| Crystal | System | Functional | Remark | BE(O 1s) relative to E_vac of the surface prior to adsorption (single-line experimental calibration) [eV] | Binding energy offset of the oxygen 1s photoemission peak from the substrate's own peak [eV] | Initial-state contribution to the O 1s core-level shift relative to the substrate peak [eV] | O 1s core-level shift from the substrate line (final-state part only) [eV] |
|---|---|---|---|---|---|---|---|
| aminated (001) surface of monoclinic HfO2 with 3.8 bridging NH2 and 3.8 bridging OH groups per nm² | surface O atom (bonded to 2 Hf, and to W of the adsorbate; 0.2 Å below the adsorbate-free surface's top heavy atom) beside reacted WF6 (split into F5H2NW (with NH2 from the slab, on Hf and O) and F (on Hf)), adsorbate coverage of 0.95 per nm² | r2SCAN ΔSCF on r2SCAN+rVV10 geometries | its lab check passed, but had no case like this; the surface is metastable, as it has a lower form; other products may be lower | 535.16 | 0.45 | 0.33 | 0.12 |